Mg₃Zn₂O₅ (C2/m)
functional: r2SCAN
ΔE_f: -2.38 eV per atom